Cu5Al2Si (space group I4/mmm) by MACE-MPA-0 (machine-learned potential) -> min. optical phonon freq. at Γ (imag. as negative) 100.6 cm-1
CoPd2 (space group No. 12) by MEAM (force field) -> average volume per atom 14 A^3/atom